Calculated properties

Within r2SCAN, tetragonal BaSrRh2Sn2 (space group P4mm, #99) is found to have an E_f of -0.7 eV atom⁻¹.
Within r2SCAN, orthorhombic Ti2InB2 (space group Cmmm, #65) is found to have an E_f of -0.7 eV atom⁻¹.
orthorhombic BaBi2O6 (space group Fddd, #70) was studied in r2SCAN, where its E_f equals -1.5 eV atom⁻¹.
orthorhombic Ca3AgAu3 (space group Imm2, #44) was studied in r2SCAN, where its E_f equals -0.7 eV atom⁻¹.
Rb2K2CdAs2 (space group R-3m) was studied in r²SCAN+rVV10, where its E_f equals -0.5 eV atom⁻¹.
Within r²SCAN+rVV10, orthorhombic Ba2BiTe (space group Cmcm, #63) is found to have an E_f of -1.5 eV atom⁻¹.
Within r2SCAN, monoclinic YAu2In4 (space group P21/m, #11) is found to have an E_f of -0.5 eV atom⁻¹.
monoclinic NbFeP (space group P21/m, #11) was studied in r2SCAN, where its E_f equals -0.8 eV atom⁻¹.
rhombohedral Li4U3NpS8 (space group R-3m, #166) was studied in r2SCAN, where its E_f equals -1.8 eV atom⁻¹.
Within r²SCAN+U, tetragonal ZnFeGeO4 (space group P4122, #91) is found to have an E_f of -1.8 eV atom⁻¹.
Within r2SCAN, monoclinic BaSr3Ag (space group P21/m, #11) is found to have an E_f of -0.1 eV atom⁻¹.
Pd5Zn2Al (space group Pbam) was studied in r2SCAN, where its E_f equals -0.6 eV atom⁻¹.
Within r2SCAN, TiNiZn5 (space group P4/mmm) is found to have an E_f of -0.2 eV atom⁻¹.
orthorhombic CuAuAl2 (space group Pmm2, #25) was studied in r2SCAN, where its E_f equals -0.2 eV atom⁻¹.
Within r2SCAN, triclinic Ag7Zn3Al2 (space group P-1, #2) is found to have an E_f of 0.0 eV atom⁻¹.
Within r²SCAN+rVV10, rhombohedral BaOsCl6 (space group R-3m, #166) is found to have an E_f of -1.5 eV atom⁻¹.
Within r2SCAN, La12ScIn3 (space group P4/mmm) is found to have an E_f of -0.3 eV atom⁻¹.
monoclinic BiCu2O3 (space group P21/c, #14) was studied in r2SCAN, where its E_f equals -0.8 eV atom⁻¹.
cubic NiRuP (space group F-43m, #216) was studied in r2SCAN, where its E_f equals -0.6 eV atom⁻¹.
Within r²SCAN+rVV10, trigonal Cs3RbTl2H6 (space group P-3m1, #164) is found to have an E_f of -0.2 eV atom⁻¹.
Within r2SCAN, Pt3GaB (space group P21/m) is found to have an E_f of -0.4 eV atom⁻¹.
Within r2SCAN, orthorhombic VPd5Au2 (space group Pbam, #55) is found to have an E_f of -0.2 eV atom⁻¹.
BaSr4Ir (space group C2/c) was studied in r2SCAN, where its E_f equals -0.1 eV atom⁻¹.
C16H19NO4 (space group P21) was studied in r²SCAN+rVV10, where its E_f equals -0.2 eV atom⁻¹.